First-principles data

formula; case; theory; ¹⁷O A_iso [MHz]; axial component of the ¹⁷O hyperfine tensor, (A∥ − A_iso)/2 [MHz]; electric quadrupole interaction constant eQV_zz/h of O-17 [MHz]; Voronoi spin population of the atom [electrons]
monoclinic hafnium oxide; vanadium atom occupying a hafnium lattice site, charge -1, spin 1, about C1 symmetry, nucleus: O with 2 Hf at 2.02 to 2.08 Å and 1 V at 2.05 Å, 2.05 Å from the atom with the most spin; PBEsol on HSE06 geometries; 4.46; -1.53; -1.99; 0.033